According to r2SCAN+rVV10, the reaction Si-CH3 + HCl → Si-Cl + CH4 of one molecule with one Si-CH3 bond in amorphous Si40C44H60 (SiC:H, [H] = 42 at.%) (at one 1.89 Å bond picked as typical, with the attacked Si bonded to 4 C, and the leaving C to 3 H and 1 Si at angles of 111°, 111° and 112° to the bond, in the product) (remark: the glass is a bond-switching model) has a distance between the attacked Si and the Cl of the molecule of 2.10 Å.